First-principles data

According to SevenNet-l3i5 (machine-learned potential), SiGe3 in I-42d has a highest zone-centre vibration of the computed cell of 342.9 cm⁻¹.
At the r2SCAN+rVV10 level, NiSe6IBr in P1 shows a formation energy of -0.19 eV/atom.